First-principles data

Task: estimate the HSE06 hybrid DFT result for a Si vacancy with added H near the interface of nitrided SiO2 on 4H-SiC(11-20) (Δz = 2.2 Å into 4H-SiC from interface 1) (remark: one site in one model; a broken-symmetry spin state; this method missed its lab check).
Answer: (0/-1) charge transition level above the VBM of 4H-SiC 1.41 eV

Task: estimate the HSE06 hybrid DFT result for a near-interface V_O at the 4H-SiC(0001)/Al2O3 interface (0.8 Å inside the amorphous Al2O3 layer from interface 1, which it forms with the Si face ((0001)) of 4H-SiC) (remark: one site in one model; a metastable level; includes a wider rearrangement of the stack; this method missed its lab check).
Answer: (+1/0) charge transition level above the VBM of 4H-SiC 1.04 eV